DFT results

1. Fe2Co2PtNi (P-3m1), (10-10) slab, t_film = 14.0 Å: r2SCAN meta-GGA work function 4.17 eV
2. Ta2VW3 (P4/mmm), neutral O interstitial, 24 atoms per supercell, pure elements as reference: r²SCAN+rVV10 (remark: doubtful) formation energy -0.83 eV